Calculated properties

AlGa3O4F4 [P3m1] was studied in r²SCAN+D3(BJ), where its lowest ω_opt(Γ) (< 0 if imaginary) equals 94.85 cm⁻¹, its ε∞ (isotropic average) equals 2.770, its directionally averaged long-wavelength refractive index equals 1.664 and its birefringence n∥ − n⊥ relative to the optic axis equals -0.052.